Compound  Symmetry  System  Theory  Result
Sr2ZrTiO6  P4/mmm  -  PBEsol0  computed energy gap 4.04 eV
Sb2SeTe2  R3m  -  PET-OMAD-S+D3(BJ) (machine-learned potential)  E_form -0.15 eV/atom
Fe3Mo3Sn2  Amm2  +2.4% uniaxial deformation along [001], cell otherwise fixed  PBE  magnetic moment per atom 0.91 μB/atom
ordered Ge0.75Si1.25C  Pm  -  r²SCAN  minimum first-shell distance around Si 1.840 Å; first-shell Si bond distance (max.) 2.475 Å